r2SCAN+rVV10 gives the reaction C3H9OSi* + H2 → C3H10OSi + H* at a full inhibitor layer of (dimethylamino)trimethylsilane (bound by SiMe3(NMe2) + H* → SiC3H9* + C2H7N; 3.0 per nm²) on m-ZrO2(-111) hydroxylated with 4.5 bridging OH nm⁻² (cell footprint 1.33 nm²) a r(H–Zr) for the bond formed, product structure of 1.99 Å.